First-principles data

## Cs₂LuScS₄ in R-3m
vdW-DF-cx results
theoretical bandgap energy: 1.71 eV

## MnP-type PdGe in Pnma, at 5 GPa
r2SCAN results
theoretical bandgap energy: 0.00 eV

## HfZr2PtSe8 in Pm
HSE06+D3(BJ) results
theoretical bandgap energy: 1.07 eV

## ordered Cd₀.₂Hg₀.₈Se₀.₆S₀.₂Te₀.₂ in C222₁, +2% biaxial strain in the (010) plane, other dimensions held
PBEsol+D3(BJ) results
theoretical bandgap energy: 0.00 eV

## LaBiS in P4/nmm, -2.4% biaxial strain in the (001) plane, other dimensions held
r2SCAN results
theoretical bandgap energy: 0.00 eV

## Mg₃Hg₃Se₄Te₂ in P3m1, at 2 GPa
HSE06 results
theoretical bandgap energy: 0.43 eV

## C₁₂H₁₂S₄ in P2₁/c, at 2 GPa
r2SCANh results
theoretical bandgap energy: 2.00 eV

## Ga2Al3As5 in Cm
SCAN+rVV10 results
theoretical bandgap energy: 1.67 eV